First-principles data

tetragonal Zn2GeO4 (I-42d), on the lattice of Zn2SiO4
functional: DFT-HSE06
computed minimum direct band gap: 4.144 eV
experiment: unstrained Zn2GeO4 (willemite, R-3): band gap = 4.6 eV